DFT results

* regular Si-N bond near the interface of Si3N4 on Si(001), 1.8 Å into the amorphous Si3N4 from interface 1, total charge 0, reaction: among the atoms of Si-N + H2O, a step that breaks Si-N and O-H and forms Si-O and N-H: r2SCAN + harmonic transition-state theory (remark: one path at one site in one model; a more direct path may be much lower; only H's modes are counted, with one too many at the saddle; no tunnelling; not checked against measurements) deuterium kinetic isotope effect (k_H/k_D) on the forward rate constant at 125 °C 1.4, deuterium kinetic isotope effect (k_H/k_D) on the forward rate constant at 400 °C 1.2, factor by which the reverse reaction is faster with hydrogen than with deuterium at 125 °C 1.3, factor by which the reverse reaction is faster with hydrogen than with deuterium at 400 °C 1.2
* tetragonal strontium titanium trioxide (space group No. 140), Rh atom occupying a Ti lattice site, q = 0, S = 1/2, approximately C1 symmetry: r2SCAN on HSE06 geometries (remark: some of the distortion may be the host's own) integrated spin density summed over all O sites 0.40 electrons, integrated spin density summed over all Rh sites 0.60 electrons, integrated spin density summed over all Sr sites 0.00 electrons, integrated spin density summed over all Ti sites -0.01 electrons
* Ni3Si (trinickel silicide) (space group No. 221), Co diffusion via vacancies, substitutional on the Ni site, paired with a Ni vacancy, chemical potentials limited by the elemental phases or spontaneous vacancy formation, competing compounds neglected: PBEsol on r2SCAN geometries (remark: the same calculation in r2SCAN missed its lab check; an upper bound; diffusion in real samples may be far faster) activation energy of diffusion with equilibrium vacancies, Ni-rich 2.94 eV, activation energy of diffusion with equilibrium vacancies, Si-rich 2.23 eV
* OH/H-terminated Si(100)-(2×1) (one of each per dimer, all OH on the same side of the dimer row), C atom (in a molecule with no bond to the surface; bonded to H and 2 C; one of 4 alike) of intact adsorbed benzotriazole, adsorbate coverage of 0.85 per nm²: PBEsol ΔSCF on r2SCAN+rVV10 geometries (remark: not checked against measurements; the surface is metastable, as it has a lower form) core-level C 1s binding-energy shift (relative to C bonded to H and 2 C in gaseous benzotriazole, a mean over 4 such atoms) -0.67 eV
* amorphous In-Ga-Zn oxide (In:Ga:Zn = 1:1:4), Zn atom (bonded to 4 O; 3.61 Å from the defect) at interstitial H (charge +1; as a hydroxyl; nearest metals Zn at 2.4 Å, Zn at 2.4 Å, Zn at 2.4 Å, Zn at 2.6 Å and In at 2.7 Å): DFT-r2SCAN (remark: such values missed their lab check; a learned potential made the glass; includes a lasting rearrangement of the glass) ⁶⁷Zn C_Q 21.6 MHz, electric field gradient asymmetry parameter 0.39
* nickel interstitial in amorphous Zn2SiO4, charge q = 0, average of all cells: DD-PBE0 on r2SCAN geometries (remark: not checked against measurements; a learned potential made the glass; an electronic state is unsure; charge or spin leaves the guest in some cells) effective migration barrier over 10 Å, measured from the lowest site 1.97 eV
* hydroxylated monoclinic ZrO2(-111), with 2.3 terminal OH, 2.3 bridging OH and 2.3 H2O per nm², reaction O-H* + AlMe2(OiPr) → O-AlMe(OiPr)* + CH4 (first ligand exchange), 1.33 nm² cell: r2SCAN+rVV10 (remark: other bonds change too) zero-point vibrational energy (ZPVE) correction to the barrier height, measured from the adsorbed state -0.10 eV, ΔE_ZPE of adsorption, prior to reaction 0.04 eV
* hexafluoroacetylacetone (enol) adsorbed on bare bixbyite In2O3(111), coverage 0.56 per nm², intact: r2SCAN+rVV10 adsorbate net charge from Bader analysis -0.27 e, vacuum energy level shift on adsorption 0.35 eV
* Σ7(321)[-111] symmetric tilt GB of CsCl-type RuAl with Co replacing Ru, solute coverage 3.0 atoms/nm²: r2SCAN + Landauer transport (remark: this method missed its lab check on pure metals' clean boundaries; the functionals differ widely on the added resistance; what a magnetic solute adds depends strongly on the functional; the functionals differ on the solute's moment; may not be converged) solute contribution to the specific grain boundary resistance -0.090 fΩ m², ASR (area-specific resistance) 1.03 fΩ m², mean probability of electron backscattering at the interface 58.4 %, Landauer–Büttiker conductance per unit area 0.5689 ×10¹⁵ S/m²
* interstitial O near the interface of amorphous HfO2 on amorphous InGa3Zn2O8, 0.3 Å into the amorphous InGa3Zn2O8 from interface 1, bonded to 1 O + 2 Zn at charge +1, bonded to 2 Hf + 2 Zn at charge -2: TASK (remark: one site in one model; a metastable level in HSE06; includes a wider rearrangement of the stack; the same calculation in HSE06 missed its lab check) (0/-1) charge transition level above the VBM of amorphous InGa3Zn2O8 1.67 eV
* zinc-blende GaP (space group F-43m), O on P's site next to Zn on Ga's site, in its lowest form at each charge: DD-r2SCAN (remark: the pair may not be bound; not checked against measurements) lowest of the three principal elastic dipole components, charge -2, Fermi level pinned to the VBM (positive = lattice dilation) -15.8 eV, elastic dipole tensor, middle principal component, q = -2, E_F at VBM, positive if the defect expands the lattice -10.7 eV, P_1 in the -2 charge state for E_F = E_v (elastic dipole principal values ordered P_1 ≥ P_2 ≥ P_3, positive for dilatation of the crystal) 2.4 eV
* Ga replacing Al at the Σ7 (321)[-111] symmetrical tilt grain boundary in face-centred cubic Al, GB coverage: 1 Ga/(0.30 nm²), loading: tension along the GB normal, T: 0 K, lateral lattice: fixed, bicrystal: 52 sites, min. width: 4.9 Å, GB spacing: 14 Å, strain reference: clean bicrystal length: DFT-r2SCAN (remark: not fully relaxed) largest inscribed sphere radius at 27% strain, with atoms treated as points 3.2 Å, largest lateral slip between neighbouring atoms at 27% strain 2.4 Å
* amorphous SiO2 with 1.4 free OH per nm², etch step (*O)2SiF2 + HF(g) + NH3(g) → (*O)SiF3 + *OH + NH3(g) (HF breaking the Si-O back bond, with NH3 as the proton's relay; once the site has reacted with 1 HF), at the Si that starts bonded to F at 1.58, F at 1.58, O at 1.59 and O at 1.61 Å, whose 1.59 Å bond breaks, 1.45 nm² cell: r2SCAN+rVV10 (remark: one patch of a glass that a learned potential made; one site of one small amorphous model; other bonds change too; the product has a lower form; the surface is metastable, as it has a lower form) highest occupied energy level of the slab relative to vacuum after the reaction step and removal of any gaseous product -7.76 eV, slab LUMO energy vs. vacuum after reaction, with any gas-phase product removed -2.14 eV, Δμ per cell along the outward normal (final minus initial surface, any gaseous product removed) -0.09 e Å
* germanium-I, Bi-H pair (Bi_Ge–H_i), global-minimum configuration found for each charge state: DFT-HSE06 relaxation volume of the defect with charge 0 18.7 Å³, formation energy sensitivity to equibiaxial tensile strain in the (001) plane for the defect with charge 0, ∂E_form/∂ε -110 meV/%, dE_f/dε for uniaxial stress ∥ [110] (ε > 0 in tension, q = 0, min. over orientations) -63 meV/%, maximum ∂E_form/∂ε over orientations, uniaxial tension along [110] with lateral relaxation, charge state 0 -44 meV/%
* a-In–Ga–Zn–O with cation ratio In:Ga:Zn = 1:4:1, Zn atom (bonded to 4 O; 3.25 Å from the defect) at interstitial H (charge -1; as a hydroxyl; nearest metals Ga at 2.4 Å, Ga at 2.5 Å, Ga at 2.6 Å, Ga at 3.0 Å and In at 3.1 Å): LAK on r2SCAN geometries (remark: such values missed their lab check; a learned potential made the glass; metals trap two of the electrons, and in HSE06 such forms are almost never as stable as charge +1) ⁶⁷Zn C_Q -17.5 MHz
* bare GaAs(110) with an in-plane strain of +1.5%, reaction PH3(g) → PH2* + H* (dissociative adsorption; PH2 goes to the Ga atom and H to the As atom) at two bonded surface atoms (bare Ga and bare As), cell cross-section 1.39 nm² parallel to the surface: transition-state theory on ωB97M-V//r2SCAN+rVV10 (remark: r2SCAN+rVV10 missed its lab check on barriers) log10 r (r in s⁻¹ per free site), from the gas phase at 1 Torr and 400 °C -4.0, log10 r (r in s⁻¹ per free site), from the gas phase at 1 Torr and 550 °C -2.7, log10 r (r in s⁻¹ per free site), from the gas phase at 1 Torr and 700 °C -1.9, log10[k(400 °C)/s⁻¹], starting from the adsorbed state 0.8, log10[k(550 °C)/s⁻¹], starting from the adsorbed state 2.9, log10[k(700 °C)/s⁻¹], starting from the adsorbed state 4.4